| crystal | system | functional | remark | result |
|---|---|---|---|---|
| wurtzite ZnO doped with 4.17% Mg on the cation sites | fully relaxed, single Zn46Mg2O48 SQS, single domain | DFT (LDA) | not checked against measurements | piezoelectric stress constant e33 1.33 C m⁻²; piezoelectric stress constant e31 -0.69 C m⁻²; piezoelectric stress constant e15 -0.53 C m⁻²; effective piezoelectric stress coefficient e31,f of a clamped film -1.38 C m⁻² |
| a 2-atom W cluster on bare TiN(111), ending in Ti | lowest form found, unreacted with the surface | r2SCAN+rVV10 | this method missed its lab check; the program warned about an electronic state; the slab's magnetism may be an artefact | E_b/n relative to isolated adatoms (positive = attractive) 0.81 eV; energy required to detach a single atom from the cluster onto the bare surface as an isolated adatom 1.63 eV; formation energy per atom relative to the bulk metal 2.13 eV; cohesive energy per atom of the adsorbed cluster, including its bonding to the surface, vs. free atoms (positive = bound) 6.22 eV |
| the gas-phase dissociation HNCO → HNC + O | parent molecule: isocyanic acid | r2SCAN-D4//ωB97X-D3(BJ) | not checked against measurements | D_0 6.14 eV |
| F atom loss from gaseous FeF2 to form FeF | - | CCSD(T)//ωB97X-D3(BJ) | not checked against measurements; a ground state's spin is unsure | D_0 5.79 eV |
| uncovered (111) face of rhodium | surface Rh atom (bonded to 9 Rh, and to Nb of the adsorbate; 0.1 Å above the adsorbate-free surface's top heavy atom) beside reacted NbCl5 (split into Cl4Nb (on Rh) and Cl (on Rh)), adsorbed at a surface density of 1.01 × 10¹⁴ per cm² | RPBE ΔSCF on r2SCAN+rVV10 geometries | its lab check passed, but had no case like this; other products may be lower | Rh 3d5/2 binding energy (referenced to the Fermi level, calibrated to one measured line) 307.30 eV; Rh 3d5/2 BE shift from the substrate signal 0.08 eV |
| interstitial F in amorphous In2O3 | mean over sites, Fermi level at the conduction band minimum, against ½F2 | DD-PBE0 | a learned potential made the glass; not checked against measurements | E_f (q = -1) -3.02 eV |
| electron-induced dipolar dissociation of gaseous CF3CHF into F⁻ and rearranged CF3CH⁺ | parent molecule: 1,2,2,2-tetrafluoroethyl radical | r2SCAN-D4//ωB97X-D3(BJ) | not checked against measurements | 0 K thermochemical limit for the reaction 9.46 eV |
| amorphous organosilicate dielectric (SiCOH) containing one -CH3 group per silicon atom (simulated as Si22C22O33H66) | reaction Si-O + HF → Si-F + H-O of one molecule with one Si-O bond, single typical site: bond length 1.62 Å, Si under attack with 3 O and 1 C neighbors, departing O with 2 Si neighbors and a bond angle of 150° | r2SCAN on r2SCAN+rVV10 geometries | the same calculation in r2SCAN+rVV10 missed its lab check on reaction energies; the glass is a bond-switching model | ΔE_rxn (vs. free molecule + empty glass, negative = favourable) -0.41 eV |